First-principles data

6-atom Mn nucleus on a substrate-free MoS2 monolayer with one S vacancy for every 16 top S sites, putative global minimum, unreacted with the surface / rev-vdW-DF2 (remark: the same calculation in r2SCAN+rVV10 missed its lab check) / binding energy per atom against free atoms (positive if bound) 2.50 eV